{"compound": "HfO2(001) (monoclinic, aminated, 3.8 bridging NH2 + 3.8 bridging OH per nm²)", "system": "C atom (in C6H18HfN3; bonded to 3 H and N; one of 6 alike) of the adsorbed product of the step N-H* + Hf(NMe2)4 → N-Hf(NMe2)3* + HNMe2, adsorbed at a surface density of 0.95 × 10¹⁴ per cm²", "method": "PBEsol ΔSCF on r2SCAN+rVV10 geometries", "remark": "its lab check passed, but had no case like this; the surface is metastable, as it has a lower form; the product may have lower forms", "C 1s binding energy (referenced to the vacuum level of the adsorbate-free surface, calibrated to one measured line) [eV]": 289.69}
{"compound": "silanol-terminated SiO2 (α-cristobalite, (101) face) with 4.9 single ≡Si–OH sites per nm²", "system": "C atom (bonded to H, 2 C and Mg; one of 7 alike) of intact adsorbed MgCp2, adsorbed at a surface density of 0.61 × 10¹⁴ per cm²", "method": "HSE06 ΔSCF on r2SCAN+rVV10 geometries", "remark": "its lab check passed, but had no case like this; partly dissociated, with a bond stretched by over 18%", "C 1s binding energy (referenced to the vacuum level of the adsorbate-free surface, calibrated to one measured line) [eV]": 289.52}
{"compound": "dimerized Si(100) (2×1) with a monolayer of H, one on each dimer atom", "system": "C atom (in C11H21O2; bonded to 2 C and O) of reacted 2,2,6,6-tetramethyl-3,5-heptanedione (enol) (turned into C11H21O2 (with H from the slab, on Si)), adsorbed at a surface density of 0.42 × 10¹⁴ per cm²", "method": "HSE06 ΔSCF on r2SCAN+rVV10 geometries", "remark": "its lab check passed, but had no case like this; other products may be lower", "C 1s binding energy (referenced to the vacuum level of the adsorbate-free surface, calibrated to one measured line) [eV]": 290.55}
{"compound": "non-crystalline InGaZnO4 carrying 6.9 OH per nm² of surface", "system": "C atom (bonded to 3 H and N; one of 2 alike) of intact adsorbed HNMe2, adsorbed at a surface density of 0.86 × 10¹⁴ per cm²", "method": "PBEsol ΔSCF on r2SCAN+rVV10 geometries", "remark": "its lab check passed, but had no case like this; one small patch, and a learned potential made the glass; the surface is metastable, as it has a lower form", "C 1s binding energy (referenced to the vacuum level of the adsorbate-free surface, calibrated to one measured line) [eV]": 290.86}
{"compound": "bare NiSi (010) substrate (Pnma axes, b < a, c)", "system": "C atom (bonded to O and W, and to Si of the surface) of intact adsorbed W(CO)6, adsorbed at a surface density of 0.89 × 10¹⁴ per cm²", "method": "r2SCAN ΔSCF on r2SCAN+rVV10 geometries", "remark": "its lab check passed, but had no case like this; the thin slab distorts; the surface is metastable, as it has a lower form; a bond of the surface opens", "Fermi-referenced C 1s XPS binding energy calibrated to a single measured peak [eV]": 284.32}
{"compound": "gaseous tris(dimethylamido)aluminium dimer ([Al(NMe2)3]2)", "system": "C atom (bonded to 3 H and N; C-N 1.48 Å; one of 4 alike), molecule in isolation", "method": "PBEsol ΔSCF on r2SCAN+rVV10 geometries", "remark": "its lab check passed, but lacked some of these elements", "carbon 1s ionisation energy referred to the vacuum level and calibrated against one measured line [eV]": 291.14, "C 1s core-level shift with respect to C bound to 4 H atoms in gaseous CH4 [eV]": 0.30}
{"compound": "bare (100) face of TiN", "system": "C atom (bonded to 3 H and C; one of 2 alike) of intact adsorbed tricarbonyl(2,3-dimethylbutadiene)ruthenium, adsorbed at a surface density of 0.86 × 10¹⁴ per cm²", "method": "PBEsol ΔSCF on r2SCAN+rVV10 geometries", "remark": "its lab check passed, but had no case like this; the hole is probably overscreened in this small cell; a charge-transfer final state, so the main line may lie higher", "Fermi-referenced C 1s XPS binding energy calibrated to a single measured peak [eV]": 285.76}
{"compound": "bare (110) face of NiAl", "system": "C atom (bonded to 3 H and N) of intact adsorbed MeNH2, adsorbed at a surface density of 1.08 × 10¹⁴ per cm²", "method": "RPBE ΔSCF on r2SCAN+rVV10 geometries", "remark": "its lab check passed, but had no case like this", "Fermi-referenced C 1s XPS binding energy calibrated to a single measured peak [eV]": 286.24}
{"compound": "bare Ru(0001)", "system": "C atom (bonded to 3 H and Si; one of 3 alike) of intact adsorbed SiMe3(OEt), coverage 0.99 per nm²", "method": "PBEsol ΔSCF on r2SCAN+rVV10 geometries", "remark": "its lab check passed, but had no case like this; at best metastable, as a reacted form is lower; the hole is probably overscreened in this small cell; a charge-transfer final state, so the main line may lie higher", "Fermi-referenced C 1s XPS binding energy calibrated to a single measured peak [eV]": 285.02}
{"compound": "bare Ir(111) slab", "system": "C atom (bonded to 3 H and Al, and to Ir of the surface) of intact adsorbed AlMeCl2, adsorbed at a surface density of 0.98 × 10¹⁴ per cm²", "method": "RPBE ΔSCF on r2SCAN+rVV10 geometries", "remark": "its lab check passed, but had no case like this", "Fermi-referenced C 1s XPS binding energy calibrated to a single measured peak [eV]": 283.63}
{"compound": "amorphous Si3N4 with areal densities of 4.3 × 10¹⁴ NH2/cm² and 4.3 × 10¹⁴ NH/cm²", "system": "C atom (in C4F5; bonded to 2 C and F; C-C 1.33 to 1.43 Å, C-F 1.37 Å) of reacted hexafluorobutadiene (split into C4F5 (on N) and F (on Si)), adsorbed at a surface density of 0.86 × 10¹⁴ per cm²", "method": "PBEsol ΔSCF on r2SCAN+rVV10 geometries", "remark": "its lab check passed, but had no case like this; one small patch, and a learned potential made the glass; the surface is metastable, as it has a lower form; other products may be lower; less sure, as electrons probably drifted into a level that the hole pulls down", "C 1s binding energy (referenced to the vacuum level of the adsorbate-free surface, calibrated to one measured line) [eV]": 291.40}
{"compound": "bare monoclinic ZrO2(-111)", "system": "C atom (in C3H10NSi; bonded to 3 H and Si; one of 3 alike) of reacted SiMe3(NHSiMe3) (split into C3H9Si (on O) and C3H10NSi (on Zr)), coverage 0.75 per nm²", "method": "PBEsol ΔSCF on r2SCAN+rVV10 geometries", "remark": "its lab check passed, but had no case like this; other products may be lower", "C 1s binding energy (referenced to the vacuum level of the adsorbate-free surface, calibrated to one measured line) [eV]": 289.15}
{"compound": "gaseous difluorocarbene (CF2)", "system": "C atom (bonded to 2 F), isolated molecule", "method": "HSE06 ΔSCF on r2SCAN+rVV10 geometries", "carbon 1s ionisation energy referred to the vacuum level and calibrated against one measured line [eV]": 298.57, "C 1s core-level shift with respect to C bound to 4 H atoms in gaseous CH4 [eV]": 7.73}
{"compound": "a-Al2O3 with F coverage of 7.2 nm⁻²", "system": "C atom (bonded to H and 2 C; one of 5 alike) of intact adsorbed aniline, adsorbed at a surface density of 0.90 × 10¹⁴ per cm²", "method": "PBEsol ΔSCF on r2SCAN+rVV10 geometries", "remark": "its lab check passed, but had no case like this; one small patch, and a learned potential made the glass; the surface is metastable, as it has a lower form; a bond of the surface opens", "C 1s binding energy (referenced to the vacuum level of the adsorbate-free surface, calibrated to one measured line) [eV]": 290.91}
{"compound": "gaseous bis(1-dimethylamino-2-methyl-2-propoxo)germanium (Ge(dmamp)2)", "system": "C atom (bonded to 3 H and N; the higher in binding energy of 2 such; one of 2 alike), molecule in isolation", "method": "RPBE ΔSCF on r2SCAN+rVV10 geometries", "carbon 1s ionisation energy referred to the vacuum level and calibrated against one measured line [eV]": 291.04, "C 1s core-level shift with respect to C bound to 4 H atoms in gaseous CH4 [eV]": 0.20}
{"compound": "gaseous 3-hexyne", "system": "C atom (bonded to 2 C; one of 2 alike), molecule in isolation", "method": "r2SCAN ΔSCF on r2SCAN+rVV10 geometries", "carbon 1s ionisation energy referred to the vacuum level and calibrated against one measured line [eV]": 289.80, "C 1s core-level shift with respect to C bound to 4 H atoms in gaseous CH4 [eV]": -1.04, "initial-state term of ΔE_B(C 1s) relative to C attached to 4 H in CH4 gas [eV]": 0.12, "final-state relaxation contribution to the C 1s chemical shift from carbon bonded to 4 hydrogen atoms in the free CH4 molecule [eV]": -1.16}
{"compound": "bare Mo(110)", "system": "C atom (in CH2; bonded to 2 H, and to 3 Mo of the surface) of the adsorbed product of the step Me* → CH2* + H* (earlier: Me is adsorbed alone), coverage 0.89 per nm²", "method": "RPBE ΔSCF on r2SCAN+rVV10 geometries", "remark": "the product may have lower forms", "Fermi-referenced C 1s XPS binding energy calibrated to a single measured peak [eV]": 283.44}
{"compound": "gaseous isopropoxodimethylaluminium dimer ([AlMe2(OiPr)]2)", "system": "C atom (bonded to 3 H and Al; one of 4 alike), molecule in isolation", "method": "PBEsol ΔSCF on r2SCAN+rVV10 geometries", "remark": "its lab check passed, but lacked some of these elements", "carbon 1s ionisation energy referred to the vacuum level and calibrated against one measured line [eV]": 289.01, "C 1s core-level shift with respect to C bound to 4 H atoms in gaseous CH4 [eV]": -1.83}
{"compound": "bare Al(111) slab", "system": "C atom (in C2H6N; bonded to 3 H and N; one of 2 alike) of the adsorbed product of the step SiMe3* → SiMe2* + Me* (earlier: SiMe3(NMe2) dissociates at its bond to NMe2), adsorbed at a surface density of 0.91 × 10¹⁴ per cm²", "method": "PBEsol ΔSCF on r2SCAN+rVV10 geometries", "remark": "its lab check passed, but had no case like this; the product may have lower forms", "Fermi-referenced C 1s XPS binding energy calibrated to a single measured peak [eV]": 285.74}
{"compound": "bare W(110) slab", "system": "C atom (in C2H5; bonded to 3 H and C, and to W of the surface; one of 2 alike) of reacted AlEt3 (split into C2H5Al (on W) and 2 × C2H5 (on W)), adsorbed at a surface density of 0.88 × 10¹⁴ per cm²", "method": "r2SCAN ΔSCF on r2SCAN+rVV10 geometries", "remark": "its lab check passed, but had no case like this; other products may be lower", "Fermi-referenced C 1s XPS binding energy calibrated to a single measured peak [eV]": 285.34}
{"compound": "bare RuAl(110)", "system": "C atom (in C6H18N3Sn; bonded to 3 H and N; C-N 1.44 Å; one of 5 alike) of reacted Sn(NMe2)4 (split into C6H18N3Sn (on Al and Ru) and C2H6N (on Al and Ru)), coverage 1.00 per nm²", "method": "RPBE ΔSCF on r2SCAN+rVV10 geometries", "remark": "its lab check passed, but had no case like this; other products may be lower", "Fermi-referenced C 1s XPS binding energy calibrated to a single measured peak [eV]": 285.06}
{"compound": "bare CoSi2(111), ending in a Si-Co-Si trilayer", "system": "C atom (bonded to 3 H and Al; one of 2 alike) of intact adsorbed AlMe2Cl, coverage 0.91 per nm²", "method": "PBEsol ΔSCF on r2SCAN+rVV10 geometries", "remark": "its lab check passed, but had no case like this; at best metastable, as a reacted form is lower", "Fermi-referenced C 1s XPS binding energy calibrated to a single measured peak [eV]": 282.70}
{"compound": "clean (001) face of TiSi2 in the C54 structure", "system": "C atom (bonded to 2 H, C and Zn, and to Ti of the surface; one of 2 alike) of intact adsorbed ZnEt2, adsorbed at a surface density of 0.64 × 10¹⁴ per cm²", "method": "r2SCAN ΔSCF on r2SCAN+rVV10 geometries", "remark": "its lab check passed, but had no case like this; the thin slab distorts; the surface is metastable, as it has a lower form", "Fermi-referenced C 1s XPS binding energy calibrated to a single measured peak [eV]": 284.05}
{"compound": "clean Ge(100)-p(2×2) with buckled dimers", "system": "C atom (bonded to H and 2 O) of intact adsorbed HCOOH, adsorbed at a surface density of 0.78 × 10¹⁴ per cm²", "method": "r2SCAN ΔSCF on r2SCAN+rVV10 geometries", "remark": "less sure, as electrons probably drifted into a level that the hole pulls down", "C 1s binding energy (referenced to the vacuum level of the adsorbate-free surface, calibrated to one measured line) [eV]": 293.28}